Calculated properties

Compound	Symmetry	System	Functional	ΔE_sub [eV]
Cd₂La₂PSbO₂	No. 99	N-for-O substitution, site fraction 1/8	r²SCAN+D3(BJ)-ATM	4.27